Computed values

compound & case & method & remark & result \\
\hline
Si vacancy on Si-terminated fluorite CoSi2(311) & without reconstruction, thermodynamically most stable termination & r²SCAN & not checked against measurements; a lower path may exist; this ideal face wouldn't be stable in equilibrium & modulus of the imaginary normal-mode frequency at the saddle-point configuration, across [0-11] 4.9 THz \\
Nb vacancy on Al-terminated D022 Al3Nb(110) & without reconstruction, thermodynamically most stable termination & r²SCAN & not checked against measurements; a lower path may exist; may include the magnetism of the slab's underside; uses lower magnetic states in which it wasn't relaxed & imaginary frequency of the transition state for diffusion along [-110] (absolute value) 2.1 THz \\